TaPt12Al3 in P4/mmm, #123, neutral platinum on the aluminum site (Pt_Al) (site 2 of 2), 32-site supercell by DFT-r2SCAN → average DOS within approximately ±0.4 eV of the Fermi level 0.552 states/eV per atom
D03-ordered triiron aluminide, substitutional antimony impurity at the iron site (Sb_Fe) (next to 8 Fe), substituted fraction x = 1/24 by DFT-r2SCAN → average DOS within approximately ±0.4 eV of the Fermi level 0.778 states/eV per atom, spin polarisation in the vicinity of the Fermi level -58.34 %, total spin magnetic moment of the cell 56.38 Bohr magnetons, max. atomic spin moment m_s 2.716 Bohr magnetons
La3PdCu3 in Imm2, #44, neutral copper on the lanthanum site (Cu_La) (12-fold site), 35-site supercell by r²SCAN+D3(BJ)-ATM → average DOS within approximately ±0.4 eV of the Fermi level 0.748 states/eV per atom
Au5CuSn6 in P-31m, #162 by DFT (LDA) → average DOS within approximately ±0.4 eV of the Fermi level 0.346 states/eV per atom